Computed values

At the optB88-vdW//rev-vdW-DF2 level, the reaction Al(Me-amd)(C2H5)2* → Al(Me-amd)(C2H5)* + C2H5* on Al-terminated Ni2Al3(10-11) (Me-amd: N,N'-dimethylacetamidinate) (remark: the same calculation in rev-vdW-DF2 missed its lab check; further bonds break past the saddle) shows an activation energy (Ea) relative to the adsorbed reactant state of 0.78 eV and an ETS relative to the gas-phase reactant of -1.67 eV.